crystal; space group; case; theory; remark; result
loss of the cyclic C(CHCH3)CHCHCHCH ligand from adsorbed Mo(cyclo-C(CHCH3)CHCHCHCH) to the Mo(110) surface, leaving Mo*; -; -; rev-vdW-DF2; the barrier may be far too high, as the path may not begin at the reactant's lowest pose; "transition-state Mo–C bond length for the bond being broken 2.71 angstrom; modulus of the imaginary harmonic frequency of the transition structure on a rigid slab 22 cm-1; net atomic Bader charges summed over the adsorbate in the transition state -1.12 e; ZPE correction to the forward barrier 0.03 eV"
F-adsorbed Al(111) (θ = 29.0 F/nm², initially adsorbate-free surface); -; reaction HF(g) → F(surface) + 1/2 H2(g), 0.83 nm² cell; RPBE//r2SCAN+rVV10; "r2SCAN+rVV10 missed its lab check; a rebuilt layer, which a real surface needn't reach"; integral reaction energy at this coverage, averaged from zero coverage -1.65 eV
free pair of neutral aluminum and selenium atoms; -; lowest electronic state found, relative to the separate atoms; scalar-relativistic MP2; not checked against measurements; "interaction energy at a separation of 0.5 Å 900.7 eV; interaction energy at a separation of 0.7 Å 299.7 eV; interaction energy at a separation of 0.8 Å 180.0 eV; interaction energy at a separation of 0.9 Å 113.6 eV; interaction energy at a separation of 1 Å 74.58 eV; interaction energy at a separation of 1.1 Å 49.87 eV"
the aqueous cleavage of the Si-O bond of Si(NH2)3-OSiH3 (a cluster model of silicon oxynitride) by water; -; 3 further explicit waters, in pure water, associative path; DLPNO-CCSD(T)/CBS//B3LYP-D4 plus ωB97M-V/SMD solvation; "this method missed its lab check; in ωB97M-V/SMD it lies below a neighboring minimum, so is no barrier from that side"; free energy at 25 °C of the second activated complex (2 hydrogen transfers) relative to the sum of the individual reactant free energies 77.2 kJ/mol
bare W(100); -; one impact of a neutral 25 eV He atom, incident along the normal, on a line that passes 1.87 Å from W at the top and 1.94 Å from W at the top, slab at 0 K, depths below the host's highest atom, negative above it; r2SCAN molecular dynamics; one trajectory, not a mean; "depth z of the projectile 11.9 fs into the simulation 0.56 angstrom; depth z of the projectile 13.7 fs into the simulation 0.31 angstrom; depth z of the projectile 18.3 fs into the simulation -0.88 angstrom; depth z of the projectile 20.4 fs into the simulation -1.53 angstrom; depth z of the projectile 22.4 fs into the simulation -2.18 angstrom; depth z of the projectile 26.3 fs into the simulation -3.47 angstrom"
breaking of the germanium-germanium bond in GeH(GeH3)2-GeH3 (a molecular model of germanium) by the HF2⁻ ion in water; -; 3 further explicit waters, etchant at 1 mol/L, direct path with no adduct; ωB97M-V/SMD//B3LYP-D4; "this method missed its lab check; the change with temperature is unreliable; ωB97M-V's barriers for Ge and SiGe are far above those from measured etch rates"; "maximum Gibbs energy rise from the reactants or any minimum to a later transition state at 80 °C 165.3 kJ/mol; log10 of the pseudo-first-order Eyring rate constant per bond in s⁻¹ at 80 °C and 1 mol/L etchant -11.6"
P63mc GaN containing 1.2×10²¹ cm⁻³ of Si_Ga substitutional defects (2.78% of Ga sites); -; periodic array of neutral dopants, at the undoped r2SCAN lattice, no spin-orbit coupling; HSE06 on r2SCAN geometries; not checked against measurements; "band velocity renormalization v/v_undoped at the Fermi surface (corrected for Brillouin-zone folding) 1.01; spectral weight retained by the unfolded band at E_F 98 %; silicon admixture in the band at the Fermi energy 0.8 %; contribution of the replaced host atom to the band at the Fermi surface before doping 1.0 %"
diamond-cubic Ge; Fd-3m; vacancy of Ge next to interstitial O, in its lowest form at each charge; hybrid DFT (HSE06); -; "lowest principal elastic dipole moment at charge -2 and E_F = E_v (positive sign: defect expands the lattice) -14.1 eV; intermediate principal value of the elastic dipole tensor (positive = expansive) for charge state -2, Fermi level at the VBM 0.9 eV; largest elastic dipole eigenvalue at charge -2, Fermi energy at the valence-band maximum (positive if the lattice expands) 2.4 eV"
amorphous gallium-zinc oxide (1:5 Ga:Zn); -; "O atom (bonded to 2 Ga and 1 Zn; to 2 Ga and 2 Zn without the defect; 3.73 Å from the defect) at interstitial H (charge -1; as a hydroxyl; nearest metals Zn at 2.2 Å, Ga at 2.3 Å, Zn at 2.5 Å, Zn at 2.6 Å and Zn at 2.7 Å)"; HSE06 on r2SCAN geometries; "such values missed their lab check; a learned potential made the glass; metals trap two of the electrons, and in HSE06 such forms are almost never as stable as charge +1; includes a lasting rearrangement of the glass"; electric quadrupole coupling constant C_Q of the O-17 nucleus 4.42 MHz
polar orthorhombic (Pca21) HfO2 with Dy on 6.25% of the cation sites and compensating vacancies on 1.56% of the O sites; -; stress-free, one quasi-random Hf30Dy2O63 cell, single domain, axis 1 the long one and 3 along the polarization as counted from fluorite; hybrid DFT (HSE06); not checked against measurements; "piezoelectric coefficient d33 -1.6 pm/V; piezoelectric coefficient d31 -3.5 pm/V; piezoelectric coefficient d32 -1.7 pm/V; piezoelectric coefficient d15 -3.5 pm/V; piezoelectric coefficient d24 5.5 pm/V; effective piezoelectric coefficient d33,f of a clamped film along c -3.10 pm/V"
wurtzite GaN co-doped with Be (16.7% of cation sites) and Sn (16.7% of cation sites); -; stress-free, one quasi-random Ga32Be8Sn8N48 cell, single domain; r2SCAN+rVV10; this method missed its lab check; "piezoelectric coefficient d33 3.3 pm/V; piezoelectric coefficient d31 -1.6 pm/V; piezoelectric coefficient d15 -3.1 pm/V; effective piezoelectric coefficient d33,f of a clamped film along c 2.46 pm/V"
4H-silicon carbide; -; substitutional fluorine on the carbon site (F_C), 4H polytype, charge +2, spin 1/2, on the quasi-cubic site of C, about Cs symmetry, nucleus: Si with 3 C at 1.82 to 1.85 Å and 1 F at 1.87 Å, 3.52 Å from the atom with the most spin; r2SCAN on HSE06 geometries; "this charge is never the stable one; the isotropic part lacks core polarization"; "A_iso(²⁹Si) -21.8 MHz; silicon-29 dipolar hyperfine coupling constant (A∥ − A_iso)/2 -5.52 MHz"
monoclinic HfO2; P21/c; F on O's site, on the 4e site with 3 Hf + 1 O neighbours at a mean 2.19 Å; DD-RSH-CAM; this method missed its lab check; "most positive stable charge 1 e; minimum stable charge state -1 e"
bixbyite In2O3; Ia-3; Br on O's site, in its lowest form at each charge; hybrid DFT (HSE06); not checked against measurements; "ΔE^f (q = +1, E_F = E_v, hydrostatic, ΔV/V_0 = -1.5%) 263 meV; ΔE^f (q = +1, E_F = E_v, hydrostatic, ΔV/V_0 = +1.5%) -257 meV; ΔE_f at -2% biaxial strain in the (001) plane, lowest-energy defect orientation, q = +1, E_F = E_VBM 302 meV; ΔE_f at +2% biaxial strain in the (001) plane, lowest-energy defect orientation, q = +1, E_F = E_VBM -389 meV; strain-induced shift in formation energy for the lowest-energy defect orientation, uniaxial stress along [110], -1% strain, q = +1, E_F = E_VBM 1 meV; strain-induced shift in formation energy for the lowest-energy defect orientation, uniaxial stress along [110], +1% strain, q = +1, E_F = E_VBM -131 meV"
OH⁻ attack on a Si(OH)2F-OSi(OH)3 cluster representing SiO2 with Si–O bond rupture in aqueous medium; -; 1 further explicit water, etchant at 1 mol/L, associative path; ωB97M-V/C-PCM//B3LYP-D4; "this method missed its lab check; with so few waters the separated reactants lie too high, so the etchant seems too reactive"; "G_rel of the reactant complex (RC) at 25 °C, with the infinitely separated reactants set to zero -80.8 kJ/mol; Gibbs free energy of the first transition state (Si-O bond formation and H transfer) relative to the separated reactants at 25 °C -37.8 kJ/mol; ΔG(INT) vs. separated reactants (adduct, 25 °C) -81.9 kJ/mol; ΔG_TS2 relative to the free reactants (Si-O breaking, T = 25 °C) -42.6 kJ/mol; Gibbs free energy of the product complex relative to the separated reactants at 25 °C -64.7 kJ/mol"
Si3Ge (space group P-4m2) with 12.5% of the Ge atoms replaced by In (1.5×10²¹ cm⁻³); -; ordered alloy, periodic array of neutral dopants, at the undoped r2SCAN lattice, no spin-orbit coupling; LAK on r2SCAN geometries; not checked against measurements; "spectral weight retained by the unfolded band at E_F 64 %; indium admixture in the band at the Fermi energy 13 %; contribution of the replaced host atom to the band at the Fermi surface before doping 4.2 %"